NCCN/Mo(321) adsorption system | r²SCAN+rVV10//rev-vdW-DF2 (remark: the same calculation in rev-vdW-DF2 missed its lab check) | ΔEf (vs. NH3(g), CH4(g), H2(g)): 2.46 eV
Cl on O's site in amorphous In-Ga-Zn oxide (In:Ga:Zn = 10:1:1), at an O site originally bonded to In at 2.08 Å, Zn at 2.09 Å, In at 2.11 Å, In at 2.52 Å, Fermi level at the conduction band minimum, against ½Cl2 and ½O2 | DD-PBE0 (remark: a learned potential made the glass; not checked against measurements; one site in one model; may include the glass's own relaxation; includes a lasting rearrangement of the glass) | E_form, charge state -1: 3.54 eV
an O vacancy in amorphous InGaZnO4 (cooled at 270 K/ps), mean over sites, Fermi level at the conduction band minimum, against ½O2 | HSE06 (relaxed in HSE06) (remark: a learned potential made the glass; not checked against measurements) | E_form, charge state +2: 3.35 eV
incorporated water (one molecule, as H2O or two hydroxyls) in amorphous In-Ga-Zn-O with [In]:[Ga]:[Zn] = 1:2:1, mean over sites beside voids, Fermi level at the conduction band minimum, against water vapour | DD-PBE0 (remark: a learned potential made the glass; not checked against measurements, and a related check on crystals missed; without dispersion) | formation energy (charge 0, as two hydroxyls): -0.96 eV | formation energy (charge 0, as a whole molecule): -0.43 eV
CH2C(CH)C(CH2)O/Ru(10-11) adsorption system | rev-vdW-DF2 (remark: this method missed its lab check) | ΔEf (vs. CH4(g), H2O(g), H2(g)): 3.71 eV
Ta(CH3C(CH2)(CH3)N) adsorbed on Si-terminated TaSi2(10-12) | optB88-vdW//rev-vdW-DF2 (remark: the same calculation in rev-vdW-DF2 missed its lab check) | formation energy relative to Ta(s), CH4(g), NH3(g) and H2(g): 2.04 eV
SiClCH3 adsorbed on Co/Si-terminated CoSi(100) | r²SCAN+rVV10//rev-vdW-DF2 (remark: the same calculation in rev-vdW-DF2 missed its lab check; the slab's lower magnetic state isn't used) | formation energy relative to CH4(g), SiH4(g), HCl(g) and H2(g): -1.80 eV
interstitial Cl in amorphous In-Ga-Zn oxide (In:Ga:Zn = 1:1:2), at a site where it rests at charge -1 as a chloride ion, with Cl bonded to Zn at 2.29 Å, Zn at 2.46 Å, Fermi level at the conduction band minimum, against ½Cl2 | HSE06 (relaxed in HSE06) (remark: a learned potential made the glass; not checked against measurements; one site in one model) | E_form, charge state -1: -0.84 eV
near-interface N vacancy in Si2N2O/Si(001), 0.4 Å into the Si from interface 2, at a site bonded to 3 Si, Fermi level at the VBM of Si, against N2 molecules | HISS (remark: one site in one model; not checked against measurements) | E_form(q = +3): 2.17 eV | E_form(q = +1): 1.32 eV | E_form(q = 0): 2.96 eV | E_form(q = -1): 4.32 eV
N-covered (13.8 atoms/nm²), Al/Sc-terminated Al3Sc(111) surface with one C adatom added, 1.16 nm² cell | optB88-vdW//rev-vdW-DF2 (remark: the same calculation in rev-vdW-DF2 missed its lab check on clean surfaces; the surface itself rearranges; the layer rearranges into a higher form than its reference, and a lower one may exist; an adsorbed atom has sunk below the surface; an adsorbed state may be short-lived; the layer has a lower arrangement that the search missed; the layer is metastable) | ΔE_form (ref. CH4(g) and H2(g)): 2.56 eV | adsorption energy difference from the bare surface (positive if weaker): 1.32 eV
interstitially incorporated N2 molecule in amorphous-phase Ga2O3, at a site beside a void where it rests at charge 0 as an N2 molecule, with N bonded to no metal, and N bonded to no metal, Fermi level at the conduction band minimum, against N2 gas | HSE06 (relaxed in HSE06) (remark: a learned potential made the glass; not checked against measurements; without dispersion; one site in one model) | E_form, charge state 0: 1.51 eV
CH3CH2CH/Rh(211) adsorption system | optB88-vdW//rev-vdW-DF2 (remark: the same calculation in rev-vdW-DF2 missed its lab check) | ΔE_form (ref. CH4(g) and H2(g)): 1.44 eV
CHCCHCCH adsorbate on PtSi(011) with Si termination, indexed with axes b < a < c | rev-vdW-DF2 (remark: this method missed its lab check) | ΔE_form (ref. CH4(g) and H2(g)): 6.78 eV
interstitial O in amorphous In-Ga oxide (In:Ga = 1:5), at a site where it rests at charge 0 as a peroxide ion, with O bonded to Ga at 1.97 Å, Ga at 2.01 Å, and O bonded to Ga at 1.92 Å, Ga at 2.02 Å, Fermi level at the conduction band minimum, against ½O2 | HSE06 (relaxed in HSE06) (remark: a learned potential made the glass; not checked against measurements, and a related check on crystals missed; one site in one model) | E_form, charge state 0: 0.98 eV | E_form, charge state -1: 0.36 eV | E_form, charge state -2: -1.62 eV
amorphous indium zinc oxide (1:5 In:Zn) with one O replaced by N, at an O site originally bonded to Zn at 1.94 Å, Zn at 1.96 Å, Zn at 1.96 Å, Zn at 2.03 Å, Fermi level at the conduction band minimum, against ½N2 and ½O2 | DD-PBE0 (remark: a learned potential made the glass; not checked against measurements, and a related check on crystals missed; one site in one model) | E_form, charge state +1: 6.04 eV | E_form, charge state -1: 3.80 eV
interstitial N2 in amorphous Ga-Zn-O (Ga:Zn = 1:2), at a site beside a void where it rests at charge 0 as an N2 molecule, with N bonded to no metal, and N bonded to no metal, Fermi level at the conduction band minimum, against N2 gas | HISS (remark: a learned potential made the glass; not checked against measurements; without dispersion; one site in one model) | E_form, charge state 0: 0.44 eV
interstitial F in amorphous In-Ga-Zn oxide (In:Ga:Zn = 2:1:1), at a site where it rests at charge -1 as a fluoride ion, with F bonded to Zn at 2.10 Å, Zn at 2.19 Å, In at 2.26 Å, Fermi level at the conduction band minimum, against ½F2 | HISS (remark: a learned potential made the glass; not checked against measurements; one site in one model) | E_form, charge state -1: -3.72 eV
atomic C adsorbed on Si-terminated hexagonal MoSi2(10-11) | optB88-vdW//rev-vdW-DF2 (remark: the same calculation in rev-vdW-DF2 missed its lab check) | ΔE_form (ref. CH4(g) and H2(g)): 1.59 eV
an N vacancy near the interface of Si4O5N2 on Si(001), 1.9 Å into the amorphous Si4O5N2 from interface 2, at a site bonded to 3 Si, Fermi level at the VBM of Si, against N2 molecules | DFT-HSE06 (remark: one site in one model; not checked against measurements) | E_form(q = -1): 6.15 eV
one H substituting for O in amorphous In-Ga-Zn oxide (In:Ga:Zn = 3:1:2), mean over 3 sites with 2 In + 1 Ga + 1 Zn around the site, Fermi level at the conduction band minimum, against ½O2 and ½H2 | DFT-HSE06 (remark: a learned potential made the glass; not checked against measurements) | E_form, charge state +1: 2.87 eV
O vacancy near the interface of SiO2 on Si-strained Si0.75Ge0.25(001), 3.0 Å into the amorphous SiO2 from interface 2, at a site bonded to 2 Si, Fermi level at the VBM of Si0.75Ge0.25, against O2 molecules | DFT-HSE06 (remark: one site in one model; not checked against measurements) | E_form(q = 0): 6.11 eV
near-interface O interstitial in SiO2/Si(110), 2.0 Å into the Si from interface 1, bonded to 2 Si at charge 0, Fermi level at the VBM of Si, against O2 molecules | DFT-HSE06 (remark: one site in one model; not checked against measurements) | E_form(q = 0): -3.20 eV
cubic niobium (Nb) in No. 229, neutral monovacancy | RPBE on r²SCAN geometries (remark: not checked against measurements) | formation energy: 2.61 eV
Ti(CH3CH(CH3)O)N adsorbed on N/Ti-terminated TiN(100) | rev-vdW-DF2 (remark: this method missed its lab check) | formation energy w.r.t. Ti(s) + CH4(g) + H2O(g) + NH3(g) + H2(g): 0.72 eV
Rh(CH3CH(CH2)CH3)* on Al/Rh-terminated RhAl(110) | optB88-vdW//rev-vdW-DF2 (remark: the same calculation in rev-vdW-DF2 missed its lab check) | formation energy relative to Rh(s), CH4(g) and H2(g): 2.79 eV
amorphous gallium zinc oxide (1:5 Ga:Zn) with one O replaced by F, at an O site originally bonded to Zn at 1.89 Å, Zn at 1.94 Å, Zn at 1.96 Å, Zn at 2.19 Å, Fermi level at the conduction band minimum, against ½F2 and ½O2 | DFT-r2SCAN (remark: a learned potential made the glass; not checked against measurements; one site in one model; the ion has left its site, so it's more like an interstitial near a neutral vacancy) | E_form, charge state -1: -0.25 eV
H_i near the o-Hf0.5Zr0.5O2(100)/a-SiO2 interface, 0.9 Å into the amorphous SiO2 from interface 1, bonded to 1 O at charge +1, bonded to 1 Si at charge -1, Fermi level at the VBM of orthorhombic Hf0.5Zr0.5O2, against H2 molecules | DFT-HSE06 (remark: one site in one model; not checked against measurements) | E_form(q = +1): -3.75 eV | E_form(q = -1): 4.33 eV
SiClOCH(CH2N(CH3)2)(CH3) on a δ-Ni2Si(100) surface with an outermost Ni layer (Miller indices for b < a < c) | optB88-vdW//rev-vdW-DF2 (remark: the same calculation in rev-vdW-DF2 missed its lab check) | formation energy (against CH4(g), NH3(g), H2O(g), SiH4(g), HCl(g) and H2(g)): 0.29 eV
MoO(NH2)Cl(ads) on β-Mo2N(001) (Mo/N-term.) | RPBE//rev-vdW-DF2 (remark: the same calculation in rev-vdW-DF2 missed its lab check) | formation energy w.r.t. Mo(s) + HCl(g) + NH3(g) + H2O(g) + H2(g): -2.23 eV
SiOC(CH3)(CHC(CH3)(O)) adsorbed on Ru/Si-terminated CsCl-type RuSi(110) | optB88-vdW//rev-vdW-DF2 (remark: the same calculation in rev-vdW-DF2 missed its lab check) | formation energy relative to CH4(g), H2O(g), SiH4(g) and H2(g): 3.95 eV
hexagonal molybdenum monocarbide (MoC) in No. 187, neutral vacant Mo site, rich limits set by the pure elements or spontaneous vacancies, ignoring other compounds | optB86b-vdW on r²SCAN geometries (remark: not checked against measurements) | Mo-rich formation energy: 6.09 eV | C-rich formation energy: 5.64 eV
CH3CHC bound to the Si-terminated (210) face of HfSi (unit cell with b < c < a) | r²SCAN+rVV10//rev-vdW-DF2 (remark: the same calculation in rev-vdW-DF2 missed its lab check) | ΔE_form (ref. CH4(g) and H2(g)): 2.85 eV